Simulation summary

crystal, symmetry, system, method, remark, result
orthorhombic AlGe2La, "Cmcm, orthorhombic", "(001) slab, film thickness 11.8 Å", r2SCAN, -, average nearest-neighbor distance ⟨dNN⟩ 2.685 Å; z_max − z_min of the slab's atomic positions 9.880 Å; shortest interatomic distance d_min 2.455 Å
orthorhombic Ag5Ir8Rh, "Amm2, orthorhombic", -, HSE06, doubtful: it includes the strain energy of another functional's geometry, E_f 0.28 eV/atom
Ga8Te2Se5S, P1, "Cl substituting for Te (site 2 of 2), 1 in 4", PET-OMat-S (machine-learned potential), doubtful: it includes the strain energy of another functional's geometry, energy of substitution -0.79 eV
orthorhombic P2PdRb2, "Cmcm, orthorhombic", "neutral P interstitial, periodic cell with 30 atoms", LAK, -, total spin magnetic moment of the cell 1 Bohr magnetons; largest local spin magnetic moment μ_spin 0.197 Bohr magnetons
LaPt3Sb, I4mm, "neutral Sb interstitial, 25-atom cell", HISS, -, density of states within about 0.4 eV of the Fermi energy 0.334 states/eV per atom
tetragonal Si2TaZr2, "P4/mbm, tetragonal", "(100) slab, film thickness 17.1 Å", r2SCAN, -, density of states within about 0.2 eV of the Fermi energy 0.642 states/eV per atom
hexagonal In2Rh, "P-62m, hexagonal", "(10-10) slab, film thickness 6.4 Å", r2SCAN, -, average nearest-neighbor distance ⟨dNN⟩ 2.703 Å; z_max − z_min of the slab's atomic positions 5.112 Å; shortest interatomic distance d_min 2.684 Å
AgPt4, -, "(101)-oriented film, t_film ≈ 10 Å, surface ∥ parent {531}_cubic, outermost Pt → Rh", BEEF-vdW, doubtful, electron work function 4.99 eV
c-BN, -, "Fe on the B site, 1 out of 27", r2SCAN-L, -, total spin magnetic moment of the cell 5 Bohr magnetons; largest local spin magnetic moment μ_spin 3.624 Bohr magnetons
rhombohedral CoIr2Zn, "R3m, rhombohedral", -, r2SCAN, -, cell volume per atom 13.3 Å3/atom
cubic LaMg4Y, "F-43m, cubic", "Ag on the Mg site, 1 out of 32", r2SCAN, -, energy of substitution -0.27 eV
cubic Cl6KV, "F-43m, cubic", "neutral K vacancy, 32-atom supercell, elemental reference states", r2SCAN-L, doubtful: it includes the strain energy of another functional's geometry, defect formation energy 5.15 eV
orthorhombic CoMoP, "Pnma, orthorhombic", "(100) slab, film thickness 11.5 Å", PBEsol, -, density of states within about 0.2 eV of the Fermi energy 0.901 states/eV per atom
hexagonal AlAuTi, "P-6m2, hexagonal", -, PBEsol, -, density of states within about 0.2 eV of the Fermi energy 0.807 states/eV per atom; average band velocity magnitude at EF 3.035 10⁵ m/s; G_VRH 66.73 GPa; aggregate Young's modulus Y (VRH) 173.2 GPa; elastic modulus C11 260.0 GPa; elastic modulus C12 126.0 GPa
orthorhombic CuRh2Sn2, "Pmma, orthorhombic", "neutral Sn interstitial, periodic cell with 30 atoms", HSE06, -, density of states within about 0.4 eV of the Fermi energy 0.309 states/eV per atom
Cl6Na2Pd, -, "neutral Na-on-Pd antisite in a sheet, periodic cell with 36 atoms", r2SCAN, -, thickness d from the bottommost to the topmost atom 3.262 Å; mean outward displacement of first-shell atoms from the defect site 0.395 Å; largest host-atom relaxation distance 0.408 Å
orthorhombic Co4Ni3Ru, "Pmm2, orthorhombic", "(110) slab, film thickness 10.1 Å", PBEsol, -, electron work function 5.17 eV
rhombohedral AlS2Sn, "R-3m, rhombohedral", -, r2SCAN, -, density of states within about 0.2 eV of the Fermi energy 0.162 states/eV per atom; average band velocity magnitude at EF 9.431 10⁵ m/s
tetragonal Al4PdSi, "I41/amd, tetragonal", "(110) slab, film thickness 8.4 Å", HSE06, -, computed Eg 0.00 eV
rock-salt GaN, -, "W on the Ga site, 1 out of 16", PBEsol, "doubtful: the moment doesn't fit the electron count, so bands are partly filled on this k-mesh", total spin magnetic moment of the cell 2.157 Bohr magnetons; largest local spin magnetic moment μ_spin 1.473 Bohr magnetons
trigonal GeSiSn2Te6, "P31m, trigonal", -, LDA, doubtful: it includes the strain energy of another functional's geometry, ΔE_mix vs. P-31m SnSiTe3 and P-31m SnGeTe3 1.143 meV/atom
hexagonal MoS8V2W, "P-6m2, hexagonal", "neutral Li interstitial defect, periodic cell with 36 atoms", PBEsol+DMFT, -, highest long-lived on-site d-electron moment in the paramagnetic (PM) phase 0.477 Bohr magnetons; max. instantaneous d moment 1.825 Bohr magnetons
trigonal Cl6GeRbSc, "P312, trigonal", "(11-20) slab, film thickness 10.0 Å", PBEsol, -, computed Eg 3.04 eV
tetragonal Ir3PtSi4Y2, "P-4m2, tetragonal", "neutral Ir vacancy (4-fold site), periodic cell with 30 atoms", LDA, -, density of states within about 0.4 eV of the Fermi energy 0.480 states/eV per atom